DFT results

1. monoclinic Y₄GaPS₂ (P2/m): HISS+SOC volume 23 Å³ per atom